DFT results

According to HSE06 hybrid DFT, a (11-20)-oriented Sc4InGaN2 surface (P-6m2) (4.8 Å thick film) has a work function φ of 3.15 eV.
At the r2SCAN+rVV10 level, La replacing Ca in calcium-intercalated graphite (CaC6) (1 out of 8) shows an electronic DOS in a window of about ±0.4 eV centered on the Fermi energy of 0.196 states/eV per atom.
At the r2SCAN meta-GGA level, Mn3ZnC2 (P63/mmc) shows an electronic DOS in a window of about ±0.4 eV centered on the Fermi energy of 0.421 states/eV per atom, a spin polarisation near the Fermi level of -27.54 % and a highest spin magnetic moment among all atomic sites of 2.712 Bohr magnetons.
At the HSE06 hybrid DFT level, a (001)-oriented Cs2MnSnTe4 surface (Fddd) (12.7 Å thick film) shows a highest spin magnetic moment among all atomic sites of 4.535 Bohr magnetons.
At the r2SCAN meta-GGA level, a (11-20)-oriented MgGa surface (P-6m2) (6.3 Å thick film) shows a work function φ of 3.45 eV.
At the MACE-MPA-0 (machine-learned potential) level, Sc4Ga2Ge3O15 (Cc) shows a bulk modulus of 136 GPa.
At the DFT-LDA level, a free-standing 2D crystal of ZrSe2I2 (C2/m) (N = 2 layers) shows a CBM depth below vacuum of 4.68 eV.
At the r2SCAN meta-GGA level, a (110)-oriented Ba2FeBiO6 surface (Fm-3m) (8.7 Å thick film) (remark: not the ground state) shows a total magnetic moment per atom of 0.37 μB per atom.
According to EAM (force field), MgFe2 (P63/mmc) has a VRH shear modulus G of 56.25 GPa, a VRH Young's modulus of 146.8 GPa, a second-order elastic constant C11 of 202.7 GPa, a second-order elastic constant C12 of 88.76 GPa, a second-order elastic constant C13 of 86.26 GPa and a second-order elastic constant C33 of 202.2 GPa.
According to r2SCAN meta-GGA, a neutral H interstitial in HfTi2GeO8 (Pm) (24-atom cell) has a computed E_LUMO − E_HOMO of 0.000 eV.
At the HSE06 hybrid DFT level, a neutral As vacancy (site 3 of 3) in Ga6NP2As3 (C2) (cell size N_atoms = 36) shows a computed widest band gap in the vicinity of the Fermi level of 0.202 eV and a computed E_LUMO − E_HOMO of 0.000 eV.
At the HSE06 hybrid DFT level, the (0001) surface of RuRh3 (P63/mmc) (4.3 Å film) (remark: doubtful) shows an electronic DOS in a window of about ±0.2 eV centered on the Fermi energy of 1.062 states/eV per atom.
At the DFT (PBEsol) level, a (11-20)-oriented YIr2O6 surface (P-31m) (10.4 Å thick film) (remark: not the ground state; doubtful: the cells may differ in a second way, such as a distortion that only some of them made, so their differences needn't come from the stated change) shows a highest spin magnetic moment among all atomic sites of 0.000 Bohr magnetons.
According to TASK, Cd replacing Ag (next to 9 Ag and 5 Sc) in Sc2Ag3 (I4/mmm) (1 out of 15) has an electronic DOS in a window of about ±0.4 eV centered on the Fermi energy of 0.542 states/eV per atom.
At the r2SCAN meta-GGA level, a slab model of the (101) surface of Ti4SiBi2 (~9 Å thick, indexed on the ordered crystal's axes, outermost Ti replaced by Sc) shows a total magnetic moment per atom of 0.51 μB per atom.
At the r2SCAN meta-GGA level, Ag3Zn3Al2 (C2/m) shows an electronic DOS in a window of about ±0.2 eV centered on the Fermi energy of 0.225 states/eV per atom.